Calculated properties

Within SevenNet-l3i5 (machine-learned potential), the (100) ThOsSi₃ surface in I4mm (6.3 Å thick) is found to have a surface energy per unit area of 1.26 J m⁻².
Within HSE06, the (112̄0) YInSn surface in P3m1 (11.4 Å thick) (remark: doubtful: it includes the strain energy of another functional's geometry) is found to have a surface energy per unit area of 0.53 J m⁻².
the (010) V₂Rh₃ surface in Immm (7.1 Å thick) was studied in MACE-MPA-0 (machine-learned potential), where its surface energy per unit area equals 2.34 J m⁻².
the (100) LaCuIrGe₂ surface in I4̄m2 (6.3 Å thick) was studied in PBEsol, where its surface energy per unit area equals 1.32 J m⁻².
Within PBEsol, the (010) BaAgBiTe₃ surface in P2₁/m (6.8 Å thick) is found to have a surface energy per unit area of 0.48 J m⁻².
The (010) surface of CdZnS2 in Cm (9.8 Å film) was studied in PBEsol+D3 (remark: doubtful: it includes the strain energy of another functional's geometry), where its surface energy per unit area equals 0.70 J m⁻².
Within PBEsol, the (010) distrontium cerate surface in Pbam (15.4 Å thick) is found to have a surface energy per unit area of 0.88 J m⁻².
Within LDA, the (110) surface of RbInPo in Cmcm (8.9 Å film) is found to have a surface energy per unit area of 0.45 J m⁻².
Within HSE06, the (100) HfRu₂Si₂ surface in I4/mmm (4.0 Å thick) (remark: doubtful: it includes the strain energy of another functional's geometry) is found to have a surface energy per unit area of 2.52 J m⁻².
Within r2SCAN, the (101̄1) Ir₃Cu₂ surface in R3̄m (6.9 Å thick) is found to have a surface energy per unit area of 2.55 J m⁻².
The (11-20) surface of HfPd4Al3 in R-3m (6.6 Å film) was studied in r2SCAN, where its surface energy per unit area equals 1.38 J m⁻².
the (010) ordered Hg₀.₅Zn₀.₅Se surface in Cm (10.3 Å thick) was studied in r2SCAN, where its surface energy per unit area equals 0.28 J m⁻².
The (100) surface of LaCu2GaSn in P4/nmm (4.4 Å film) was studied in HSE06 (remark: doubtful: it includes the strain energy of another functional's geometry), where its surface energy per unit area equals 1.17 J m⁻².
the (010) TiV₄Cr surface in C2/m (4.1 Å thick) was studied in PBEsol, where its surface energy per unit area equals 2.55 J m⁻².
Within HSE06, the (100) LaRhNiAl₂ surface in P4/nmm (6.4 Å thick) (remark: doubtful: it includes the strain energy of another functional's geometry) is found to have a surface energy per unit area of 1.48 J m⁻².
Within PBEsol, the (010) Sc₆Zn₅Si surface in Cmmm (14.0 Å thick) is found to have a surface energy per unit area of 1.49 J m⁻².
the (100) Mg₄AgCu surface in I422 (13.0 Å thick) was studied in r2SCAN, where its surface energy per unit area equals 1.07 J m⁻².
Within MS-PBEl, the (112̄0) TiW₆ surface in R3̄ (17.6 Å thick) (remark: doubtful: it includes the strain energy of another functional's geometry) is found to have a surface energy per unit area of 3.75 J m⁻².
the (010) HgZn₃STe₃ surface in Amm2 (12.7 Å thick) was studied in r2SCAN, where its surface energy per unit area equals 0.34 J m⁻².
Within r2SCAN, the (0001) Ta₂W₅ surface in R3̄m (19.3 Å thick) is found to have a surface energy per unit area of 3.70 J m⁻².
the (100) K₂TiF₅ surface in Immm (8.0 Å thick) was studied in HSE06, where its surface energy per unit area equals 0.44 J m⁻².
Within PBEsol, the (001) surface of NiAl3 in Pnma (7.2 Å film) is found to have a surface energy per unit area of 1.38 J m⁻².
the (100) BiAlO₃ surface in Pnma (10.8 Å thick) was studied in PBEsol, where its surface energy per unit area equals 1.14 J m⁻².
Within mBEEF, the (0001) Ag₃Te surface in P6₃/mmc (4.7 Å thick) (remark: doubtful: it includes the strain energy of another functional's geometry) is found to have a surface energy per unit area of 0.51 J m⁻².